Within PBEsol, neutral nitrogen in an interstitial position in hcp Cu (36-atom cell) is found to have a density of states N(E) averaged over approximately EF ± 0.4 eV of 0.285 states/eV per atom.
Within PBEsol, hafnium substituting for molybdenum (site 2 of 3) in Mo3Ti3C4Si2 (space group P3m1, No. 156) (16.7% Hf) is found to have a density of states N(E) averaged over approximately EF ± 0.4 eV of 0.446 states/eV per atom.